Zn₂Ga₃AlO₈ (space group R3̄m) by HSE06@PBE -> calculated min. direct gap 4.765 eV
ZrGa₆ (space group Fm3̄m) by PET-MAD-S 1.6 (machine-learned potential) -> polycrystalline longitudinal sound velocity 4.512 km/s, shear sound speed (polycrystalline) 2.626 km/s, Debye temperature from elastic wave velocities 328.0 K
Pb₂HgZn₂Te₅ (space group R3m) by GGA-PBEsol -> calculated electronic band gap 0.25 eV
Y₃AuZn₂Al₃ (space group P6̄2m) by r²SCAN -> density 6.141 g cm⁻³, average nearest-neighbor distance ⟨d_NN⟩ 2.804 Å, unit cell dimension a 7.033 Å, lattice constant c 4.263 Å, Au-site bond length averaged over the 9 nearest neighbours 2.802 Å
CuGaP2Se6 (space group P-31c) by r²SCAN+D3(BJ) -> average electron effective mass 0.20 m₀
MoTlO4 (space group Cmmm) by LDA -> density of electronic states g(E) within roughly 0.2 eV on either side of the Fermi level 0.271 states/eV per atom, spin polarization near E_F 20.28 %, maximum local spin moment 0.611 μB
InMgTiCl₆ (space group P312) by SevenNet-l3i5 (machine-learned potential) -> bulk modulus K 17 GPa
Hf₂IrPdSi₂ (space group Pmc2₁) by GGA-PBEsol -> calculated electronic band gap 0.00 eV
GeWSSe3 (space group Pm) by r²SCAN+rVV10 -> ΔE_f -0.34 eV/atom
BaCd₂P₂ (space group P3̄m1), biaxially strained by -1.5% in the (112̄0) plane by r²SCAN -> strain energy E_s 4.525 meV per atom, half-trace of the in-plane stress tensor (compression negative) -1.849 GPa
La3Pt2CuIn3 (space group P-62m), +1.5% shear strain between [0001] and [1-100] by r²SCAN+D3(BJ)-ATM -> calculated electronic band gap 0.00 eV
Ga3AlPAs3 (space group P3m1), +2% biaxial strain in the (10-10) plane, other dimensions held by BLYP -> calculated min. direct gap 0.592 eV
SrPd2B2 (space group Fddd) by PET-OMat-S (machine-learned potential) -> mean atomic volume 16.3 A^3/atom
Sr2Pd4ZnPb3 (space group P-4m2) by HSE12s -> lowest q = 0 optical phonon frequency ν_opt (minus sign if imaginary) -28.31 1/cm
UPt₂Al₃ (space group P6/mmm) by HISS (remark: not the ground state) -> calculated electronic band gap 0.00 eV
La2Ir4GeSn3 (space group P-4m2) by PET-MAD-S 1.6 (machine-learned potential) -> lowest q = 0 optical phonon frequency ν_opt (minus sign if imaginary) 29.88 1/cm